Simulation summary

| formula | case | method | Hirshfeld N_α − N_β for the amido ligand |
|---|---|---|---|
| gaseous MoF3(NH2)⁺ | doublet, cation of: amidotrifluoromolybdenum | ωB97X-D3(BJ) | 0.01 |
| gaseous TiCl3(NH2)⁺ | doublet, cation of: amidotrichlorotitanium | ωB97X-D3(BJ) | 0.92 |